DFT results

According to ωB97M-V/SMD//B3LYP-D4, the cleavage of the Mo–O bond by aqueous OH⁻ in the MoO2(OH)-OMoO2OH cluster model of MoO3 (1 extra explicit H2O, etchant concentration 1 mol/L, hydrolytic mechanism) (remark: this method missed its lab check; the metal has fewer neighbors than in many solids, so may react far more easily than its film; the metal may hold too few waters; with so few waters the barrier may be far off; ωB97M-V's barriers on metals are below measured ones; forms with a further bridge, which can be much lower, were left out) has a gas-phase electronic contribution to ΔG‡ at 25 °C of 5.1 kJ/mol, a continuum solvation contribution to the Gibbs energy of activation at 25 °C of 19.9 kJ/mol, a ZPE contribution to ΔG‡ at 25 °C of -11.1 kJ/mol, a thermal enthalpy contribution to the Gibbs free energy of activation at 25 °C of 1.8 kJ/mol and a ΔG‡ − ΔH‡ at 25 °C (entropic term, −TΔS‡) of -4.1 kJ/mol.

According to ωB97M-V/SMD//B3LYP-D4, Si–O bond cleavage in SiF3-OSi(OH)3 (a cluster model of SiO2) by HF in aqueous solution (cluster-continuum, 1 added explicit waters, etchant at 1 M, addition–elimination via an adduct) (remark: this method missed its lab check; rough, as its top isn't a saddle) has a gas-phase electronic contribution to ΔG‡ at 25 °C of -24.6 kJ/mol, a continuum solvation contribution to the Gibbs energy of activation at 25 °C of 19.7 kJ/mol, a ZPE contribution to ΔG‡ at 25 °C of 3.5 kJ/mol, a thermal enthalpy contribution to the Gibbs free energy of activation at 25 °C of 3.2 kJ/mol and a ΔG‡ − ΔH‡ at 25 °C (entropic term, −TΔS‡) of 35.1 kJ/mol.

At the ωB97M-V/SMD//B3LYP-D4 level, the oxidative attack of aqueous H2O2, accompanied by the F⁻ ion, on the Ge–Si bond of the SiGe model cluster GeH(SiH3)(OH)-SiH3 (stepwise oxidation mechanism, with 3 additional explicit waters, etchant as a preformed complex at 1 M) (remark: this method missed its lab check; ωB97M-V's barriers for Ge and SiGe are far above those from measured etch rates) shows a gas-phase electronic contribution to ΔG‡ at 25 °C of 2.5 kJ/mol, a continuum solvation contribution to the Gibbs energy of activation at 25 °C of 38.2 kJ/mol, a ZPE contribution to ΔG‡ at 25 °C of -1.4 kJ/mol, a thermal enthalpy contribution to the Gibbs free energy of activation at 25 °C of 1.6 kJ/mol and a ΔG‡ − ΔH‡ at 25 °C (entropic term, −TΔS‡) of 49.3 kJ/mol.

At the ωB97M-V/SMD//B3LYP-D4 level, the aqueous cleavage of the Al-Sb bond of AlCl2(H2O)-SbH2 (a cluster model of AlSb) by H3PO4 (3 further explicit waters, etchant at 1 mol/L, a path on which the metal first binds the new group) (remark: this method missed its lab check; the metal has fewer neighbors than in many solids, so may react far more easily than its film; the metal may hold too few waters; ωB97M-V's barriers on metals are below measured ones) shows a gas-phase electronic contribution to ΔG‡ at 25 °C of 96.8 kJ/mol, a continuum solvation contribution to the Gibbs energy of activation at 25 °C of -61.4 kJ/mol, a ZPE contribution to ΔG‡ at 25 °C of -5.4 kJ/mol, a thermal enthalpy contribution to the Gibbs free energy of activation at 25 °C of -2.2 kJ/mol and a ΔG‡ − ΔH‡ at 25 °C (entropic term, −TΔS‡) of 5.4 kJ/mol.

At the ωB97M-V/SMD//B3LYP-D4 level, the aqueous cleavage of the Sc-N bond of ScCl2(H2O)-NHSc(OH)2(H2O) (a cluster model of ScN) by H3PO4 (3 further explicit waters, etchant at 1 mol/L, a path on which the metal first binds the new group) (remark: this method missed its lab check; rough, as its top isn't a saddle; the metal has fewer neighbors than in many solids, so may react far more easily than its film; the metal may hold too few waters; ωB97M-V's barriers on metals are below measured ones; forms with a further bridge, which can be much lower, were left out) shows a gas-phase electronic contribution to ΔG‡ at 25 °C of 31.0 kJ/mol, a continuum solvation contribution to the Gibbs energy of activation at 25 °C of 41.3 kJ/mol, a ZPE contribution to ΔG‡ at 25 °C of -1.3 kJ/mol, a thermal enthalpy contribution to the Gibbs free energy of activation at 25 °C of -1.3 kJ/mol and a ΔG‡ − ΔH‡ at 25 °C (entropic term, −TΔS‡) of 2.9 kJ/mol.

At the ωB97M-V/SMD//B3LYP-D4 level, the aqueous cleavage of the Zr-N bond of ZrF3-NH2 (a cluster model of the oxidised surface of a nitride of Zr) by HCl (3 further explicit waters, etchant at 1 mol/L, its parts already together, a path on which the metal first binds the new group) (remark: this method missed its lab check; the metal has fewer neighbors than in many solids, so may react far more easily than its film; the metal may hold too few waters; ωB97M-V's barriers on metals are below measured ones) shows a gas-phase electronic contribution to ΔG‡ at 25 °C of 79.7 kJ/mol, a continuum solvation contribution to the Gibbs energy of activation at 25 °C of -24.0 kJ/mol, a ZPE contribution to ΔG‡ at 25 °C of -7.1 kJ/mol, a thermal enthalpy contribution to the Gibbs free energy of activation at 25 °C of 2.0 kJ/mol and a ΔG‡ − ΔH‡ at 25 °C (entropic term, −TΔS‡) of -4.9 kJ/mol.

At the ωB97M-V/SMD//B3LYP-D4 level, the Si–C cleavage reaction Si(OH)F2–CH3 + F⁻ + NH4⁺ in water (cluster model of low-k OSG) (associative mechanism, 3 additional explicit waters, preformed etchant complex at 1 mol/L) (remark: this method missed its lab check) shows a gas-phase electronic contribution to ΔG‡ at 25 °C of 122.3 kJ/mol, a continuum solvation contribution to the Gibbs energy of activation at 25 °C of -31.2 kJ/mol, a ZPE contribution to ΔG‡ at 25 °C of 2.6 kJ/mol, a thermal enthalpy contribution to the Gibbs free energy of activation at 25 °C of -2.9 kJ/mol and a ΔG‡ − ΔH‡ at 25 °C (entropic term, −TΔS‡) of 59.1 kJ/mol.

At the ωB97M-V/SMD//B3LYP-D4 level, the aqueous cleavage of the Si-Br bond of Si(SiH3)3-Br (a cluster model of silicon after a halogen's etch) by water (helped by F⁻) (with 3 extra explicit water molecules and 1 M etchant, via an associative route) (remark: this method missed its lab check; rough, as its top isn't a saddle) shows a gas-phase electronic contribution to ΔG‡ at 25 °C of -58.4 kJ/mol, a continuum solvation contribution to the Gibbs energy of activation at 25 °C of 28.6 kJ/mol, a ZPE contribution to ΔG‡ at 25 °C of 2.4 kJ/mol and a thermal enthalpy contribution to the Gibbs free energy of activation at 25 °C of 4.0 kJ/mol.

At the ωB97M-V/SMD//B3LYP-D4 level, H3O⁺-mediated Si–O bond hydrolysis in Si(CH3)(OH)2–OH (low-k SiCOH cluster model) in aqueous solution (with 3 extra explicit water molecules and 1 M etchant, via an associative route) (remark: this method missed its lab check; probably too high, as the hydronium must stay beside the bond) shows a gas-phase electronic contribution to ΔG‡ at 25 °C of -54.5 kJ/mol, a continuum solvation contribution to the Gibbs energy of activation at 25 °C of 52.5 kJ/mol, a ZPE contribution to ΔG‡ at 25 °C of 20.6 kJ/mol, a thermal enthalpy contribution to the Gibbs free energy of activation at 25 °C of -4.7 kJ/mol and a ΔG‡ − ΔH‡ at 25 °C (entropic term, −TΔS‡) of 62.6 kJ/mol.

According to ωB97M-V/SMD//B3LYP-D4, HO2⁻ cleavage of the Si–N bond in SiH(OH)2–NHSiH3 (Si3N4 cluster model) in aqueous solution, without O–O bond scission (with 3 extra explicit water molecules and 1 M etchant, via an associative route) (remark: this method missed its lab check; ωB97M-V's Si-N barriers are far below those from measured etch rates) has a gas-phase electronic contribution to ΔG‡ at 25 °C of 41.2 kJ/mol, a continuum solvation contribution to the Gibbs energy of activation at 25 °C of -6.2 kJ/mol, a ZPE contribution to ΔG‡ at 25 °C of -5.1 kJ/mol, a thermal enthalpy contribution to the Gibbs free energy of activation at 25 °C of -3.8 kJ/mol and a ΔG‡ − ΔH‡ at 25 °C (entropic term, −TΔS‡) of 10.0 kJ/mol.

At the ωB97M-V/SMD//B3LYP-D4 level, the aqueous cleavage of the In-P bond of In(OH)2(H2O)-PH2 (a cluster model of InP) by acid hydrolysis with H3O⁺ (1 further explicit water, etchant at 1 mol/L, hydrolysis) (remark: this method missed its lab check; the metal has fewer neighbors than in many solids, so may react far more easily than its film; the metal may hold too few waters; with so few waters the barrier may be far off; ωB97M-V's barriers on metals are below measured ones) shows a gas-phase electronic contribution to ΔG‡ at 25 °C of 115.4 kJ/mol, a continuum solvation contribution to the Gibbs energy of activation at 25 °C of -7.0 kJ/mol, a ZPE contribution to ΔG‡ at 25 °C of -7.6 kJ/mol, a thermal enthalpy contribution to the Gibbs free energy of activation at 25 °C of -8.7 kJ/mol and a ΔG‡ − ΔH‡ at 25 °C (entropic term, −TΔS‡) of 19.6 kJ/mol.

At the ωB97M-V/SMD//B3LYP-D4 level, Hf-O bond breaking in the cluster Hf(OH)3-OZr(OH)3, modelling doped or mixed HfO2, by HF2⁻ in aqueous solution (3 additional explicit water molecules, 1 M etchant, pathway in which the metal first binds the incoming group) (remark: this method missed its lab check; the metal has fewer neighbors than in many solids, so may react far more easily than its film; the metal may hold too few waters; ωB97M-V's barriers on metals are below measured ones; forms with a further bridge, which can be much lower, were left out) shows a gas-phase electronic contribution to ΔG‡ at 25 °C of 46.6 kJ/mol, a continuum solvation contribution to the Gibbs energy of activation at 25 °C of 6.9 kJ/mol, a ZPE contribution to ΔG‡ at 25 °C of -0.9 kJ/mol, a thermal enthalpy contribution to the Gibbs free energy of activation at 25 °C of -2.6 kJ/mol and a ΔG‡ − ΔH‡ at 25 °C (entropic term, −TΔS‡) of 4.6 kJ/mol.